HISS run on H_i in a-InGaZnO₄, sample #5, 168 atoms (remark: a learned potential made the glass; the activation energy is too high, to judge by measurements; the highest saddle's energy is only estimated) finished: long-range diffusion barrier relative to the most stable site, q = +1 = 1.38 eV